Computed values

Calculations on SrCd2As2 (P-3m1) with HSE06 with spin-orbit coupling yield a theoretical band gap of 0.82 eV.